First-principles data

With r2SCAN, we obtain for NaIH6 [R-3m] a V/N of 18.8 A^3/atom.
With HSE06, we obtain for rhombohedral CdSe [R3m] (remark: without LO-TO splitting) a top zone-centre optical mode of 198 1/cm.
With PBEsol, we obtain for orthorhombic LaPdGa [Imm2] an electron-phonon coupling constant λ of 0.513 and an average distance an electron travels between collisions at room temperature of 4.118 nm.
Calculations on orthorhombic BiMoN3 [Pmc21] with r2SCANh yield a calculated lowest direct bandgap of 1.745 eV.
With r2SCAN, we obtain for tetragonal VGeO4 [I-4] (-3% [001] uniaxial strain) (remark: without LO-TO splitting) a top zone-centre optical mode of 908 1/cm.
With HSE06, we obtain for monoclinic K2Li2ZrSe4 [C2/m] a calculated lowest direct bandgap of 1.738 eV.
With LDA, we obtain for orthorhombic Pb2CuS3 [Immm] an E_f of -0.46 eV per atom.
With optPBE-vdW, we obtain for Os2AlInO8 [P-1] an E_f of -1.66 eV per atom.
Calculations on trigonal RbScGeCl6 [P312] ((10-10) biaxial strain, ε = -0.75%) with r2SCAN yield an E_strained − E_unstrained of 0.172 meV per atom and an average of the two in-plane principal stresses (tension taken as positive) of -0.121 GPa.
With HSE06, we obtain for rhombohedral In3Al4P4As3 [R3m] a calculated lowest direct bandgap of 1.499 eV.
With r2SCAN+SOC, we obtain for cubic Y3InN [Pm-3m] (+2.25% (001) biaxial strain, out-of-plane dimension fixed) an average DOS within approximately ±0.2 eV of the Fermi level of 0.424 states/eV per atom, an E_strained − E_unstrained of 15.07 meV per atom and an average of the two in-plane principal stresses (tension taken as positive) of 4.556 GPa.
Calculations on hexagonal NaGaSi [P63/mmc] with PBEsol yield an arithmetic mean of the Voigt and Reuss shear moduli of 26.77 GPa, an E_VRH of 65.32 GPa, an elastic tensor component C11 of 148.4 GPa, an elastic tensor component C12 of 40.58 GPa and an elastic tensor component C13 of 6.92 GPa.
Calculations on monoclinic Sc2SnSe4 [C2/m] with PET-OMAD-S (machine-learned potential) yield an E_f of -1.32 eV per atom.
With SCAN, we obtain for Ba2CdSeO6 [Fm-3m] a calculated lowest direct bandgap of 0.335 eV.
Calculations on 1T-Sc2CCl2 with r2SCAN+D3(BJ) yield an E_f of -1.90 eV per atom.
Calculations on orthorhombic WNi2 [Immm] with r2SCAN+rVV10 yield an E_f of -0.04 eV per atom.
With LDA, we obtain for Zr2NbIn [P4/mmm] an average DOS within approximately ±0.2 eV of the Fermi level of 0.980 states/eV per atom and a mean magnitude of the group velocity on the Fermi surface of 3.497 10⁵ m/s.
Calculations on monoclinic HfTiSe6 [Pm] with HSE06+D3(BJ) yield an E_f of -1.08 eV per atom.
Calculations on orthorhombic AcAg2BS4 [I222] (-3.6% [100] uniaxial strain, lateral dimensions fixed) with r2SCAN (remark: without LO-TO splitting) yield a top zone-centre optical mode of 643 1/cm.
Calculations on orthorhombic MgSn2BiAs [Cmc21] with PBEsol yield an E_f of -0.09 eV per atom.
Calculations on monoclinic CaAg2SiSTe3 [Cm] with HSE06 yield a V/N of 30.0 A^3/atom.
Calculations on GaAlSb2S6 [R3m] with r2SCAN+D3(BJ) yield a V/N of 21.3 A^3/atom.
Calculations on trigonal CsRbZn2P2 [P-3m1] with PBEsol yield a hole effective mass (harmonic mean over directions) of 0.184 m₀, an arithmetic mean of the Voigt and Reuss shear moduli of 26.89 GPa, an E_VRH of 65.70 GPa, an elastic tensor component C11 of 105.2 GPa and an elastic tensor component C12 of 30.02 GPa.
With MACE-MPA-0 (machine-learned potential), we obtain for tetragonal Ti3Cu4 [I4/mmm] (-1% [001] uniaxial strain) (remark: without LO-TO splitting) a top zone-centre optical mode of 287 1/cm.
Calculations on tetragonal BaAg2Si2 [I4/mmm] (+2% (110) biaxial strain, out-of-plane dimension fixed) with PET-OMat-S (machine-learned potential) (remark: without LO-TO splitting) yield a top zone-centre optical mode of 321 1/cm.
Calculations on monoclinic In4SnO8 [C2/m] (-0.8% [001] uniaxial strain) with r2SCAN yield a static dielectric constant of 10.2.
With HSE06, we obtain for orthorhombic GeSiC [Imm2] (+3% [100] uniaxial strain) (remark: doubtful) a calculated E_gap of 0.43 eV.
With PET-OMAD-S (machine-learned potential), we obtain for fluorite-type AuIn2 (+1.6% [111] uniaxial strain, lateral dimensions fixed) (remark: without LO-TO splitting) a top zone-centre optical mode of 113 1/cm.
Calculations on orthorhombic AuAgInSn3 [Pmm2] with PET-MAD-S 1.6 (machine-learned potential) yield a V/N of 25.2 A^3/atom.
With HSE06, we obtain for orthorhombic MnAlF5 [Immm] (remark: without LO-TO splitting) a top zone-centre optical mode of 655 1/cm.
Calculations on SnGe8C [R3m] with PET-OMAD-S (machine-learned potential) (remark: without LO-TO splitting) yield a top zone-centre optical mode of 606 1/cm.
Calculations on rhombohedral YScSb2 [R-3m] with PBEsol yield a V/N of 26.4 A^3/atom.